Simulation summary

Task: estimate the DD-r2SCAN result for a gallium–vacancy defect pair (GaSn–VO) in tetragonal rutile SnO₂ (energetically preferred configuration in each charge state) (remark: the supercell may bias an open shell's anisotropy; not checked against measurements).
Answer: lowest eigenvalue of the elastic dipole tensor in charge state +2, with the Fermi level at the VBM (positive for lattice expansion) -19.4 eV, elastic dipole P_mid (intermediate eigenvalue, positive for outward expansion of the crystal), charge +2, EF = VBM -0.8 eV and largest eigenvalue of the defect force-dipole tensor at charge +2, with the Fermi level at the valence band edge (positive when the defect expands the lattice) 13.0 eV

Task: estimate the r2SCAN+rVV10//rev-vdW-DF2 result for CN adsorbed on Mo(321) precovered with 9.0 C per nm² (1.11 nm² cell) (remark: the same calculation in rev-vdW-DF2 missed its lab check on clean surfaces; the surface itself rearranges; the layer rearranges into a higher form than its reference, and a lower one may exist; the search may have missed a lower arrangement of the layer; may include a further rebuilding of the surface).
Answer: energy of formation from CH₄(g), NH₃(g) and H₂(g) 1.21 eV and ΔE_ads relative to the clean surface (positive = weaker adsorption) 0.74 eV

Task: estimate the optB88-vdW//r2SCAN+rVV10 result for the reaction butanal → C4H8O* (in which its C bonds to the surface's N) on bare TiN(100) (1.16 nm² cell) (remark: r2SCAN+rVV10 missed its lab check on barriers; the path was followed in a higher electronic state).
Answer: energy barrier with respect to the adsorbed state 0.68 eV and saddle-point energy relative to the isolated reactants -0.71 eV

Task: estimate the HSE06 + Boltzmann transport with a constant relaxation time result for AuTe₂I (space group Pmma) (r²SCAN geometry, b < c < a setting) (remark: the same calculation in r2SCAN missed its lab check on Hall coefficients for a constant mean free path; without dispersion, so weakly bound layers or chains may lie too far apart; its Fermi surface is small, so slight doping could change this greatly; so anisotropic that a polycrystal's value can lie far from the mean).
Answer: ordinary low-field Hall coefficient RH for B ∥ a at 295 K (negative for electrons) 313 ×10⁻¹⁰ m³/C, low-field ordinary Hall constant at 295 K for a field applied along the b direction (positive if hole-like) -1050 ×10⁻¹⁰ m³/C, RH (ordinary, B → 0, B ∥ c, T = 295 K, negative if electron-like) -230 ×10⁻¹⁰ m³/C and orientationally averaged weak-field ordinary Hall coefficient at 295 K -324 ×10⁻¹⁰ m³/C

Task: estimate the HSE06-D3(BJ)//r2SCAN+rVV10 result for the reaction O-H* + MoO2(acac)2 → O-MoO2(acac)* + Hacac (MoO2(acac)2 = bis(acetylacetonato)dioxomolybdenum) on amorphous Ta2O5 with 4.7 OH per nm² (1.27 nm² cell) (remark: r2SCAN+rVV10 missed its lab check on barriers; a higher saddle may lie on the way; a lower path may exist; one patch of a glass that a learned potential made; the slab has a lower form).
Answer: energy barrier with respect to the adsorbed state 0.20 eV and saddle-point energy relative to the isolated reactants -1.90 eV

Task: estimate the r2SCAN+rVV10 result for a superlattice of alternating rutile TiO₂ and SiO₂ layers in the (001) orientation (fully relaxed C2/m cell, repeat of 7 + 1 cation layers) (remark: not checked against measurements).
Answer: average length of the bonds to titanium 1.947 Å, minimum bond length around Ti 1.883 Å, effective coordination number of Ti 5.9, largest deviation of Ti from its ideal lattice site 0.14 Å, average length of the bonds to silicon 1.803 Å and minimum bond length around Si 1.775 Å

Task: estimate the HSE06 on r2SCAN geometries result for a Zn atom (bonded to 4 O; 2.74 Å from the defect) at an O vacancy (charge 0; the missing O was bonded to 1 Ga and 3 Zn; nearest metals Ga at 1.6 Å, Zn at 1.8 Å, Zn at 2.5 Å, Zn at 2.7 Å and Ga at 3.6 Å) in amorphous gallium zinc oxide with an atomic Ga:Zn ratio of 1:1 (remark: such values missed their lab check; a learned potential made the glass).
Answer: ⁶⁷Zn NQCC (C_Q) 25.5 MHz

Task: estimate the HSE06 ΔSCF result for an In atom (bonded to 5 O at 1.98 to 2.24 Å; 2.9 Å from the defect's centre; 0.2 Å into the amorphous SiO2 from the interface) at an O vacancy with added H (charge +1; 0.4 Å into the amorphous SiO2 from the interface) in a stack of a-SiO₂-coated a-InGaZnO₄ (remark: atoms' shifts narrowly missed their lab check; one small model of the interface).
Answer: XPS binding-energy shift of In 3d from the same atom's defect-free value 0.60 eV